{"compound": "gas-phase ligand exchange Cu(iPr-amd) + SiH2Cl2 → CuCl + SiH2ClN(C(CH3)(NCH(CH3)2))(CH(CH3)2)", "system": "iPr-amd: N,N'-diisopropylacetamidinate", "method": "ωB97M-V//ωB97X-D3(BJ)", "Eckart tunneling coefficient of the highest-lying transition state at 100 °C": 1, "Eckart tunneling coefficient of the highest-lying transition state at 200 °C": 1, "Eckart tunneling coefficient of the highest-lying transition state at 300 °C": 1, "Eckart tunneling coefficient of the highest-lying transition state at 400 °C": 1}
{"compound": "gas-phase silylation Ir(acac)(cod) + SiH4 → Ir(SiH3)(cod) + Hacac", "system": "Hacac: acetylacetone (enol), acac: acetylacetonate, cod: 1,5-cyclooctadiene", "method": "ωB97M-V//ωB97X-D3(BJ)", "Eckart tunneling coefficient of the highest-lying transition state at 100 °C": 1, "Eckart tunneling coefficient of the highest-lying transition state at 200 °C": 1, "Eckart tunneling coefficient of the highest-lying transition state at 300 °C": 1, "Eckart tunneling coefficient of the highest-lying transition state at 400 °C": 1}